We ran r²SCAN+rVV10 on the band of the O-H stretch of hydrogen-bonded OH bonded to Mo (one mode per cell) at the reacting site after the step O-MoOCl3* + H2O → O-MoOCl2(OH)* + HCl (earlier: MoOCl4 binds at O-H and loses Cl as HCl) on low-cristobalite SiO2(101) (single-silanol coverage: 4.9 nm⁻²) (1.6 nm² cell) (remark: such values missed their lab check in r2SCAN+rVV10; the product may have lower forms) and found that its harmonic wavenumber is 3125 cm-1 and its harmonic wavenumber with D in place of H is 2282 cm-1.